Calculated properties

Within r2SCAN meta-GGA, Au2AlSn in R-3m is found to have a ΔH_f of -0.16 eV per atom.
Within r2SCAN meta-GGA, La2Pd6SiB in R-3m is found to have a ΔH_f of -0.78 eV per atom.
Within r2SCAN meta-GGA, Ta5Si3N in P63/mcm is found to have a ΔH_f of -0.75 eV per atom.
Within r2SCAN meta-GGA, NpCe3Na4S8 in R-3m is found to have a ΔH_f of -2.05 eV per atom.
Within r²SCAN+rVV10, ScBi3Se6 in P21/m is found to have a ΔH_f of -0.74 eV per atom.
Ni6Mg6Y in Immm was studied in r2SCAN meta-GGA, where its ΔH_f equals -0.13 eV per atom.
C4H9NOS2 in P-1 was studied in r²SCAN+rVV10, where its ΔH_f equals -0.12 eV per atom.
VIn2ScO6 in R3 was studied in r²SCAN+U, where its ΔH_f equals -2.53 eV per atom.
Within r²SCAN+rVV10, ScNaGeTe3 in P21/m is found to have a ΔH_f of -0.92 eV per atom.
Within r2SCAN meta-GGA, CuCmS2 in P21/c is found to have a ΔH_f of -1.53 eV per atom.
Ba2Eu(AsO4)2 in R-3m was studied in r2SCAN meta-GGA, where its ΔH_f equals -2.48 eV per atom.
Al3Mo in C2/m was studied in r2SCAN meta-GGA, where its ΔH_f equals -0.35 eV per atom.